Simulation summary

With PET-OMat-S (machine-learned potential), we obtain for AgGaSe2 (No. 31) a ΔE relative to the I-42d configuration of 72.95 meV per atom.
With r2SCANh, we obtain for Al2MgO6Sn (No. 164) a strong-absorption onset (α = 10 μm⁻¹) of 6.255 eV, a 589 nm reflectivity of 7.549 %, a n(589 nm) of 1.757, an imaginary part of the refractive index at 589 nm of 0.037, a n(193 nm) of 1.979 and an imaginary part of the refractive index at 193 nm of 0.191.